Calculated properties

Formula & Symmetry & Method & Result & measured \\
\hline
Ga1 Pb1 Y1 & F$\bar{4}$3m, cubic & DFT-PBEsol & mass per unit volume 7.646 g/cm³; mean nearest-neighbor separation 2.955 Å; unit-cell parameter a 6.824 Å; ⟨d$_{NN}$⟩ (Ga site, 8-fold coordination) 2.955 Å & - \\
C15 ScAl$_{2}$ & - & DFT-PBEsol & mass per unit volume 3.082 g/cm³; mean nearest-neighbor separation 2.814 Å; unit-cell parameter a 7.527 Å; ⟨d$_{NN}$⟩ (Sc site, 16-fold coordination) 3.155 Å & density = 3.017 g/cm³ (X-ray density), a = 7.579 Å (MgCu2 type) \\
LaSCl (lanthanum sulfide chloride) & P4/nmm, tetragonal & DFT-r2SCAN & mass per unit volume 4.151 g/cm³; mean nearest-neighbor separation 2.828 Å; unit-cell parameter a 4.839 Å; cell length c 7.052 Å; ⟨d$_{NN}$⟩ (S site, 4-fold coordination) 2.823 Å & LaSCl (orthorhombic, α-CeSI type, Pbca): density = 4.16 g/cm³ (X-ray density, X-ray powder diffraction) \\
B2 Ti1 V1 & P4/mmm, tetragonal & DFT-PBEsol & mass per unit volume 4.830 g/cm³; mean nearest-neighbor separation 2.177 Å; unit-cell parameter a 3.084 Å; cell length c 4.353 Å; ⟨d$_{NN}$⟩ (B site, 6-fold coordination) 2.179 Å & - \\